formula; system; method; remark; ¹⁷O quadrupole coupling C_Q (eQV_zz/h) [MHz]; electric-field-gradient (EFG) asymmetry η
glassy InGaZnO₄; "O atom (neighbours Zn at 2.02 Å (which has 4 O), In at 2.20 Å (6 O), In at 2.23 Å (5 O), In at 2.31 Å (6 O); 2.59 Å from the defect) at an O vacancy holding one H (charge -1; as H on metal; the missing O was bonded to 2 In and 2 Zn; nearest metals In at 2.0 Å, Zn at 2.0 Å, In at 2.5 Å, Zn at 2.8 Å and Ga at 3.6 Å)"; LAK on r²SCAN geometries; "such values missed their lab check; a learned potential made the glass; it may ionize in a larger cell; metals trap two of the electrons, and in HSE06 such forms are almost never as stable as charge +1"; 1.62; 0.65